According to r2SCAN+D3(BJ), NbS2 (niobium disulphide) (space group P63/mmc) (uniaxial [11-20] strain of -3%, laterally clamped) has an electronic density of states near the Fermi level (within about 0.4 eV) of 0.549 states/eV per atom, a strain energy of 10.11 meV per atom and a uniaxial stress σ (positive in tension) of -6.032 GPa.